First-principles data

formula & theory & remark & s.d. across samples of the charge transition level (CTL) for +1/-1 (each charge at its own lowest-energy site, hydride-only data for charge -1) [eV] \\
\hline
H interstitial in 1:1:2 (In:Ga:Zn) amorphous In-Ga-Zn oxide & HISS & a learned potential made the glass; not checked against measurements & 0.15 \\
H interstitial in amorphous In-Hf-O (In:Hf = 5:1) & HSE06 & a learned potential made the glass; not checked against measurements; the RPA puts such levels lower in energy & 0.11 \\